Calculated properties

TiVW in P4/nmm | r2SCAN+SOC | D(E) averaged from about 0.2 eV below to about 0.2 eV above E_F: 1.355 states/eV per atom
FeAs4 in C2/m, (001) surface, 4.6 Å film | GGA-PBEsol | D(E) averaged from about 0.2 eV below to about 0.2 eV above E_F: 0.566 states/eV per atom | spin polarization near E_F: -46.47 % | maximum spin magnetic moment on a single atom: 0.917 μ_B